Simulation summary

amorphous InGaZnO4, O atom (bonded to 1 In, 1 Ga and 2 Zn; 2.74 Å from the defect) at an O vacancy (charge +2; the missing O was bonded to 2 In and 2 Ga; nearest metals Ga at 2.2 Å, In at 2.3 Å, Ga at 2.3 Å, In at 2.7 Å and Zn at 3.0 Å)
functional: HSE06 on r²SCAN geometries
remark: such values missed their lab check; a learned potential made the glass; includes a lasting rearrangement of the glass
¹⁷O QCC (C_Q): -3.00 MHz